Computed values

| Formula | System | Theory | Remark | Energy of the transition state less that on the clean surface, both relative to the gas [eV] |
|---|---|---|---|---|
| CH3CH2OH* → CH3CHOH* + H* over Mo(110) carrying 1.1 PhMe/nm² | slab area 1.75 × 10⁻¹⁴ cm² per cell | rev-vdW-DF2 | this method missed its lab check on clean surfaces' barriers; the clean surface's cell may differ in width | 0.11 |